Simulation summary

## hafnium trisulfide (HfS₃) [P2₁/m]
HSE06+SOC results
undoped conductivity over relaxation time (best conducting, 900 K): 0.00015 ×10¹⁸ per Ω m s
undoped conductivity over relaxation time (second, 900 K): 3.9e-05 ×10¹⁸ per Ω m s
undoped conductivity over relaxation time (third, 900 K): 4.5e-06 ×10¹⁸ per Ω m s

## BaSrOTe [P4/nmm]
r2SCAN+SOC results
undoped conductivity over relaxation time (900 K): 0.00010 ×10¹⁸ per Ω m s

## Sr₂BiGaO₆ [I4/m]
HSE06+SOC results
undoped conductivity over relaxation time (900 K): 0.00019 ×10¹⁸ per Ω m s

## YAgSe₂ [P2₁2₁2₁]
HSE06+SOC results
undoped conductivity over relaxation time (a, 900 K): 2.3e-05 ×10¹⁸ per Ω m s
undoped conductivity over relaxation time (b, 900 K): 1.7e-05 ×10¹⁸ per Ω m s
undoped conductivity over relaxation time (c, 900 K): 9.9e-06 ×10¹⁸ per Ω m s

## half-Heusler VRuSb
HSE06+SOC results
undoped conductivity over relaxation time (600 K): 0.00090 ×10¹⁸ per Ω m s
undoped conductivity over relaxation time (900 K): 0.050 ×10¹⁸ per Ω m s

## Rb₂As₃ [Fmmm]
HSE06+SOC results
undoped conductivity over relaxation time (a, 600 K): 0.00067 ×10¹⁸ per Ω m s
undoped conductivity over relaxation time (a, 900 K): 0.026 ×10¹⁸ per Ω m s
undoped conductivity over relaxation time (b, 600 K): 0.0011 ×10¹⁸ per Ω m s
undoped conductivity over relaxation time (b, 900 K): 0.039 ×10¹⁸ per Ω m s
undoped conductivity over relaxation time (c, 600 K): 0.00044 ×10¹⁸ per Ω m s
undoped conductivity over relaxation time (c, 900 K): 0.015 ×10¹⁸ per Ω m s

## La₃Ta₂N₅Se₂ [I4/mmm]
HSE06+SOC results
undoped conductivity over relaxation time (a, 300 K): 3.1e-06 ×10¹⁸ per Ω m s
undoped conductivity over relaxation time (c, 300 K): 1.2e-07 ×10¹⁸ per Ω m s

## Ru2Si3 [Pbcn]
r2SCAN+SOC results
remark: The undoped crystal's own electrons and holes change the coefficient by 10 μV/K or more up to 10¹⁸ per cm³ at 900 K, and the second set's often at heavier doping and lower temperature too. Those values hang on the gap, and on giving electrons and holes the same relaxation time. HSE06 gives these bands a gap of 1.08 eV
undoped conductivity over relaxation time (300 K): 6.3e-06 ×10¹⁸ per Ω m s

## lead sesquioxide (Pb₂O₃) [Cmcm]
HSE06+SOC results
undoped conductivity over relaxation time (900 K): 8.7e-05 ×10¹⁸ per Ω m s

## CdBe₄Te₅ [I4̄m2]
r2SCAN+SOC results
undoped conductivity over relaxation time (c, 900 K): 2.3e-05 ×10¹⁸ per Ω m s

## anti-Ruddlesden-Popper Sr4Sb2O [I4/mmm]
HSE06+SOC results
undoped conductivity over relaxation time (a, 600 K): 9.4e-06 ×10¹⁸ per Ω m s
undoped conductivity over relaxation time (c, 600 K): 2.6e-06 ×10¹⁸ per Ω m s

## WMo₂Se₂S₄ [P3m1]
HSE06+SOC results
undoped conductivity over relaxation time (c, 600 K): 7.6e-06 ×10¹⁸ per Ω m s
undoped conductivity over relaxation time (c, 900 K): 0.00045 ×10¹⁸ per Ω m s

## Cu₃AsO₄ [I4̄2m]
HSE06+SOC results
undoped conductivity over relaxation time (a, 300 K): 0.0020 ×10¹⁸ per Ω m s
undoped conductivity over relaxation time (a, 600 K): 0.29 ×10¹⁸ per Ω m s
undoped conductivity over relaxation time (a, 900 K): 1.7 ×10¹⁸ per Ω m s
undoped conductivity over relaxation time (c, 300 K): 0.0016 ×10¹⁸ per Ω m s
undoped conductivity over relaxation time (c, 600 K): 0.24 ×10¹⁸ per Ω m s
undoped conductivity over relaxation time (c, 900 K): 1.5 ×10¹⁸ per Ω m s

## Ag2ZnIn2S5 [Cm]
r2SCAN+SOC results
remark: The undoped crystal's own electrons and holes change the coefficient by 10 μV/K or more up to 10¹⁸ per cm³ at 600 K and up to 10¹⁹ at 900 K, and the second set's often at heavier doping and lower temperature too. Those values, of which some even have their sign reversed, hang on the gap, and on giving electrons and holes the same relaxation time. r2SCAN usually makes a gap too narrow. HSE06 gives these bands a gap of 1.25 eV
undoped conductivity over relaxation time (300 K): 1.8e-05 ×10¹⁸ per Ω m s

## BaHgS₂ [Pmc2₁]
HSE06+SOC results
undoped conductivity over relaxation time (a, 900 K): 5.6e-05 ×10¹⁸ per Ω m s
undoped conductivity over relaxation time (b, 900 K): 1.5e-05 ×10¹⁸ per Ω m s
undoped conductivity over relaxation time (c, 900 K): 2.4e-05 ×10¹⁸ per Ω m s

## Ca₃C₃Se [P6̄m2]
HSE06+SOC results
undoped conductivity over relaxation time (900 K): 8.5e-05 ×10¹⁸ per Ω m s

## CdAl₄As₄Se [R3m]
HSE06+SOC results
undoped conductivity over relaxation time (a, 900 K): 1.4e-05 ×10¹⁸ per Ω m s
undoped conductivity over relaxation time (c, 900 K): 6.5e-06 ×10¹⁸ per Ω m s

## CZTS (Cu₂ZnSnS₄) [P4̄2c]
HSE06+SOC results
undoped conductivity over relaxation time (600 K): 1.9e-05 ×10¹⁸ per Ω m s

## CuRhSnS₄ [Imma]
HSE06+SOC results
undoped conductivity over relaxation time (a, 900 K): 0.00072 ×10¹⁸ per Ω m s
undoped conductivity over relaxation time (b, 900 K): 0.00075 ×10¹⁸ per Ω m s
undoped conductivity over relaxation time (c, 900 K): 0.00074 ×10¹⁸ per Ω m s

## Sr2Mg2As3 [C2/m]
r2SCAN+SOC results
remark: The undoped crystal's own electrons and holes change the coefficient by 10 μV/K or more up to 10¹⁸ per cm³ at 600 K and up to 10¹⁹ at 900 K, and the second set's often at heavier doping and lower temperature too. Those values hang on the gap, and on giving electrons and holes the same relaxation time. r2SCAN usually makes a gap too narrow. HSE06 gives these bands a gap of 1.00 eV
undoped conductivity over relaxation time (third, 300 K): 8.7e-07 ×10¹⁸ per Ω m s

## YCuOS [P4/nmm]
r2SCAN+SOC results
undoped conductivity over relaxation time (900 K): 4.4e-05 ×10¹⁸ per Ω m s

## hexagonal antiperovskite Ba₃BiN
HSE06+SOC results
undoped conductivity over relaxation time (a, 600 K): 0.00031 ×10¹⁸ per Ω m s
undoped conductivity over relaxation time (a, 900 K): 0.015 ×10¹⁸ per Ω m s
undoped conductivity over relaxation time (c, 600 K): 0.00015 ×10¹⁸ per Ω m s
undoped conductivity over relaxation time (c, 900 K): 0.0075 ×10¹⁸ per Ω m s

## As₂Te₂S [R3̄m]
r2SCAN+SOC results
remark: The undoped crystal's own electrons and holes change the coefficient by 10 μV/K or more up to 10¹⁸ per cm³ at 600 K and up to 10¹⁹ at 900 K, and the second set's often at heavier doping and lower temperature too. Those values hang on the gap, and on giving electrons and holes the same relaxation time. r2SCAN usually makes a gap too narrow. HSE06 gives these bands a gap of 0.81 eV
undoped conductivity over relaxation time (300 K): 2.6e-05 ×10¹⁸ per Ω m s

## sulvanite-type copper vanadium telluride [P4̄3m]
HSE06+SOC results
undoped conductivity over relaxation time (600 K): 0.00067 ×10¹⁸ per Ω m s
undoped conductivity over relaxation time (900 K): 0.032 ×10¹⁸ per Ω m s